- ordered GaP₀.₆₂₅As₀.₃₇₅ (#156), P_Ga⁰ (site 3 of 8), 48-atom cell, μi = μi(pure element): BEEF-vdW (remark: doubtful: it includes the strain energy of another functional's geometry) energy of formation 2.5 eV
- MgZn₂S₂Se (#8), S_Se⁰, 36-atom cell, μi = μi(pure element): HSE06 (remark: doubtful: it includes the strain energy of another functional's geometry) energy of formation -0.2 eV
- FePd9Sn2 (P4/mmm), neutral H interstitial, 24-atom cell, from the pure elements: r2SCAN (remark: doubtful: it includes the strain energy of another functional's geometry) energy of formation -0.1 eV
- Sc₄Ga₂CN (#164), Va_N⁰, 32-atom cell, μi = μi(pure element): HSE06 (remark: doubtful: it includes the strain energy of another functional's geometry) energy of formation 4.6 eV
- Ba2AuIn3Al4 (P-4m2), neutral In-on-Al antisite (site 2 of 3), 30-atom cell, from the pure elements: HSE06 (remark: doubtful: it includes the strain energy of another functional's geometry) energy of formation -0.2 eV
- BaLaTe₂ (#123), Va_La⁰, 32-atom cell, μi = μi(pure element): PBEsol energy of formation 1.9 eV
- CaMg₂Ti₂O₇ (#44), Va_O⁰ (site 4 of 4), 24-atom cell, μi = μi(pure element): SevenNet-0 (machine-learned potential) energy of formation 5.5 eV
- Cs₂HgF₅ (#123), Va_F⁰ (5-fold site), 32-atom cell, μi = μi(pure element): r2SCAN energy of formation 1.1 eV
- Mg₂Cd₃HgS₆ (#8), Va_S⁰ (next to 3 Cd and 1 Mg), 36-atom cell, μi = μi(pure element): MACE-MPA-0+D3(BJ) (machine-learned potential) energy of formation 2.8 eV
- ordered Si₀.₅Ge₀.₅ (#38), Geᵢ⁰, Ge-rich chemical potentials, 32 atoms per supercell, biaxial ε∥ = +1.5% in (101̄0): PBEsol (remark: doubtful) energy of formation 2.6 eV
- Y6ScGaN8 (R-3m), neutral Li interstitial, 48-atom cell, from the pure elements: MACE-MPA-0 (machine-learned potential) energy of formation 1.2 eV
- CaAu₂ (#74), Hᵢ⁰, 24-atom supercell, Ca-rich conditions: BEEF-vdW (remark: doubtful: it includes the strain energy of another functional's geometry) energy of formation 0.7 eV
- Cd₇Se₆Te (#160), Va_Cd⁰ (site 7 of 7), 42-atom cell, μi = μi(pure element): PET-OMat-S+D3(BJ) (machine-learned potential) energy of formation 3.0 eV
- K₆MnTe₄ (#186), Mn_Te⁰ (7-fold site), 44-atom cell, μi = μi(pure element): PBEsol energy of formation 6.3 eV
- Na₂TlAs (#11), Hᵢ⁰, 32-atom cell, μi = μi(pure element): LDA (remark: doubtful: it includes the strain energy of another functional's geometry) energy of formation 0.3 eV
- NbWIr2 (Pmmm), neutral Ir-on-W antisite, 32-atom cell, from the pure elements: HSE06 (remark: doubtful: it includes the strain energy of another functional's geometry) energy of formation -0.3 eV